DFT results

InCaN (P4/nmm) | PET-OMat-S (machine-learned potential) | incompressibility: 69 GPa
BiMnO$_4$, slab cut parallel to the (110) plane, ~8 Å thick, indexed on the ordered crystal's axes, outermost O replaced by Se | DFT (r2SCAN) | electron work function: 5.5 eV
Ga5Al2As7 (Imm2), Ge substituting for Ga (site 3 of 3), 1 in 10 | DFT (r2SCAN) (remark: doubtful) | energy of substitution: 1.7 eV
LaCuO3 (R-3c) | BEEF-vdW | E$_f$: -2.1 eV/atom
CsNa2H3 (Immm), neutral H vacancy (4-fold site), 30-atom cell | DFT-PBEsol | computed largest gap near E$_F$: 1.784 eV | computed E$_{gap}$ (HOMO-LUMO): 0.600 eV
Cu$_3$Pt (C2/m) | SOGGA | electronic density of states near the Fermi level (within about 0.4 eV): 0.340 states/eV per atom
RuY$_3$I$_3$ (P2$_1$/m), La at the Y position (12-fold site), substituted fraction x = 1/12 | hybrid DFT (HSE06) | computed E$_{gap}$ (HOMO-LUMO): 0.000 eV
MoWGeSi$_3$ (P4/mmm), neutral Si-site vacancy (next to 1 Mo, 5 Si and 4 W), supercell of 48 atoms | DFT (r2SCAN) | electronic density of states near the Fermi level (within about 0.4 eV): 0.249 states/eV per atom
Ru$_3$Nb (P6$_3$/mmc), (0001) facet, 4.3 Å thin film | DFT-PBEsol | electron work function: 4.8 eV
Zn$_3$Se$_2$Te (Cc) | Stillinger-Weber (force field) | G$_{Hill}$: 33.04 GPa | modulus of elasticity (Hill average): 86.27 GPa | Hill-averaged Poisson ratio: 0.305 | polycrystalline longitudinal sound velocity: 4.679 km/s | v$_t$ (polycrystal): 2.476 km/s | Debye temperature from elastic constants: 282.8 K
Ni$_3$CoRh$_{12}$ (P4/mmm), Ir at the Rh position (site 1 of 5), with 4.17% iridium | DFT-PBEsol (remark: doubtful) | electronic density of states near the Fermi level (within about 0.4 eV): 1.478 states/eV per atom
AlSr$_3$O$_4$F (I4/mcm) | hybrid DFT (HSE06) | computed largest gap near E$_F$: 5.903 eV | computed E$_{gap}$ (HOMO-LUMO): 5.903 eV
orthorhombic MgGeN2 (Pna21), Si substituting for N (site 2 of 2), 1 in 16 | DFT (r2SCAN) | energy of substitution: 5.2 eV
Ti$_2$CO (P4/mmm) | WC (remark: doubtful: it includes the strain energy of another functional's geometry) | energy relative to the composition-weighted average of TiC and TiO in their Fm$\bar{3}$m forms: -124.3 meV per atom
CePd2Ge2 (I4/mmm), point defect In(Ge), 25% In substitution | DFT-PBEsol | net magnetic moment of the simulation cell (spin only): 1.5 μ_B | highest spin magnetic moment among all atomic sites: 0.704 μ_B | electronic density of states near the Fermi level (within about 0.4 eV): 2.031 states/eV per atom | spin polarization near the Fermi level: 49.94 %
Pt$_3$IrSr$_2$Ge$_4$ (P$\bar{4}$m2) | DFT (r2SCAN) | electronic density of states near the Fermi level (within about 0.4 eV): 0.422 states/eV per atom
In$_5$Ag$_8$Ni (Pm), neutral In-site vacancy (site 5 of 5), supercell of 28 atoms | DFT (r2SCAN) | electronic density of states near the Fermi level (within about 0.4 eV): 0.349 states/eV per atom
Ba2Sr2Zn (I4/mmm), (110) surface, 8.7 Å film | hybrid DFT (HSE06) | computed energy gap: 0.0 eV
Co$_3$Ru$_3$WTi (P$\bar{4}$m2), Hf at the Ti position, substituted fraction x = 1/4 | DFT-PBEsol | electronic density of states near the Fermi level (within about 0.4 eV): 1.106 states/eV per atom
PdPtSc$_2$, slab cut parallel to the (110) plane, t ≈ 9 Å, outermost Pd atoms replaced with Ni | hybrid DFT (HSE06) | electronic density of states near the Fermi level (within about 0.2 eV): 0.440 states/eV per atom
RhF$_3$ (rhodium(III) fluoride) (Fd$\bar{3}$m) | hybrid DFT (HSE06) | computed largest gap near E$_F$: 3.180 eV | computed E$_{gap}$ (HOMO-LUMO): 3.180 eV
Sr6S5Se (C2/m), (010) surface, 6.4 Å film | v2-sregTM | VBM depth below vacuum: 3.8 eV
CuF3, sheet | MS1 | VBM depth below vacuum: 10.0 eV
BiAs$_3$S$_6$ (P2$_1$/m), Te at the S position (site 1 of 6), substituted fraction x = 1/24 | vdW-DF-cx (remark: doubtful: it includes the strain energy of another functional's geometry) | energy of substitution: 0.5 eV